First-principles data

## Be4FeSi (F-43m, no. 216)
r²SCAN shifted to the HSE06 gap results
long-wavelength refractive index: 4.58
high-frequency relative permittivity: 20.9
real part of the complex refractive index at 589 nm: 4.92
lowest photon energy with direct absorption coefficient α_dir ≥ 1 μm⁻¹: 1.44 eV
calculated offset of the absorption onset above the band gap: 0.17 eV
lowest photon energy with direct absorption coefficient α_dir ≥ 10 μm⁻¹: 1.50 eV